When Se2Zr3 (space group I4/mmm, #139) is calculated with r2SCAN+D3(BJ), the cell volume per atom is 21.5 Å³/atom.

We ran PET-OMat-S (machine-learned potential) on IrMoO6Ru (space group P3m1, #156) and found that its cell volume per atom is 10.0 Å³/atom.

When C3Cd2HgN6 (space group C2/m, #12) is calculated with DFT (PBEsol), the cell volume per atom is 13.4 Å³/atom.

When Fe2NbS9Sr3 (space group P-3m1, #164) is calculated with r2SCAN meta-GGA (remark: doubtful), the cell volume per atom is 21.3 Å³/atom.

We ran PET-OMat-S (machine-learned potential) on BiInSb2Te6 (space group Imm2, #44) and found that its cell volume per atom is 33.2 Å³/atom.

When AgBiCsRb (space group P21/m, #11) is calculated with MACE-MPA-0 (machine-learned potential), the cell volume per atom is 42.6 Å³/atom.

We ran vdW-DF-cx on IrAlO4 (space group I41md) (at 10 GPa) and found that its cell volume per atom is 9.5 Å³/atom.

We ran SCAN on NiAu2 (space group Cmmm) (Amm2 order) and found that its cell volume per atom is 14.8 Å³/atom.

When AgBa2Pd2 (space group C2/c, #15) is calculated with DFT-LDA, the cell volume per atom is 24.6 Å³/atom.

We ran HSE06+D3 on Cl3OP (space group Pmn21, #31) (at 4.5 GPa) and found that its cell volume per atom is 21.6 Å³/atom.

We ran r2SCAN meta-GGA on CsRbCd2SbAs (space group Imm2) and found that its cell volume per atom is 33.7 Å³/atom.

We ran DFT (PBEsol) on Sr2Zn4Ga3Sn (space group P-4m2) (at 6 GPa) and found that its cell volume per atom is 18.9 Å³/atom.